Task: estimate the r²SCAN result for a neutral vacant oxygen site (site 2 of 2) in orthorhombic SiO2 [Fddd] (supercell size: 36 atoms).
Answer: mean outward shift of the defect site's first shell of neighbours -0.277 Å and largest shift of a host atom 0.279 Å

Task: estimate the PBE+D3(BJ) result for a neutral vacant sulfur site (site 1 of 4) in trigonal TaMoS4 (tantalum molybdenum sulfide) [P-3m1] (supercell size: 36 atoms).
Answer: mean outward shift of the defect site's first shell of neighbours 0.164 Å and largest shift of a host atom 0.371 Å

Q: What does GGA-PBE give for a neutral vacant germanium site in rhombohedral CaCdZn4Ge2 (calcium cadmium zinc germanide) [R-3m] (supercell size: 32 atoms)?
A: The mean outward shift of the defect site's first shell of neighbours is -0.647 Å and the largest shift of a host atom is 0.648 Å.

Task: estimate the GGA-PBEsol result for a neutral vacant germanium site in rhombohedral GeS [R3m] (supercell size: 32 atoms).
Answer: mean outward shift of the defect site's first shell of neighbours 0.030 Å and largest shift of a host atom 0.108 Å

Task: estimate the r²SCAN result for a neutral vacant germanium site (next to 1 S and 5 Te) in monoclinic Ge4STe3 [Pm] (supercell size: 32 atoms).
Answer: mean outward shift of the defect site's first shell of neighbours 0.023 Å and largest shift of a host atom 0.269 Å

Q: What does GGA-PBE give for a neutral Ge vacancy (site 5 of 7) in Ge7Si [P3m1] (32-atom cell)?
A: The mean outward shift of the defect site's first shell of neighbours is -0.249 Å and the largest shift of a host atom is 0.293 Å.

Q: What does GGA-PBE give for a neutral single vacancy (site 1 of 2) in R8 Ge [R-3] (supercell size: 32 atoms)?
A: The mean outward shift of the defect site's first shell of neighbours is -0.031 Å and the largest shift of a host atom is 0.735 Å.

Q: What does GGA-PBEsol give for a neutral Zn vacancy in Cd3ZnS4 [P-43m] (32-atom cell)?
A: The mean outward shift of the defect site's first shell of neighbours is -0.042 Å and the largest shift of a host atom is 0.064 Å.

Task: estimate the GGA-PBEsol result for a neutral vacant aluminum site in monoclinic In2AlPAs2 [Cm] (supercell size: 30 atoms).
Answer: mean outward shift of the defect site's first shell of neighbours -0.236 Å and largest shift of a host atom 0.396 Å

Task: estimate the r²SCAN result for a neutral indium antisite on the aluminum site (site 1 of 2) in orthorhombic InAl2N3 (indium aluminum nitride) [Cmc21] (supercell size: 24 atoms).
Answer: mean outward shift of the defect site's first shell of neighbours 0.184 Å and largest shift of a host atom 0.228 Å

Task: estimate the rev-vdW-DF2 result for a neutral vacant tellurium site (next to 3 Mo) in hexagonal TaMoTe4 (tantalum molybdenum telluride) [P-6m2] (supercell size: 24 atoms).
Answer: mean outward shift of the defect site's first shell of neighbours -0.049 Å and largest shift of a host atom 0.093 Å

Task: estimate the GGA-PBE result for a neutral aluminum antisite on the vanadium site in D022 VAl3 (supercell size: 36 atoms).
Answer: mean outward shift of the defect site's first shell of neighbours 0.037 Å and largest shift of a host atom 0.065 Å